{"formula": "the reaction Al(CH3CH(CH3)O)I2* → Al(CH3CH(CH3)O)I* + I* on Al-terminated γ-TiAl(110)", "xc": "rev-vdW-DF2", "TS Al···I distance (bond cleavage) [angstrom]": 3.30, "ν_imag of the transition state (magnitude, slab frozen) [cm^-1]": 24, "q_Bader(ads) at the TS [e]": -1.32, "ZPE difference between transition state and initial state [eV]": -0.01}
{"formula": "formation of Al(CH3CH(CH2)CH3)2* and I* from Al(CH3CH(CH2)CH3)2I* on the Al3Ta(110) slab terminated by Al atoms", "xc": "rev-vdW-DF2", "remark": "a lower path, on which other bonds change too, may exist", "TS Al···I distance (bond cleavage) [angstrom]": 4.53, "ν_imag of the transition state (magnitude, slab frozen) [cm^-1]": 40, "q_Bader(ads) at the TS [e]": -0.65, "ZPE difference between transition state and initial state [eV]": -0.03}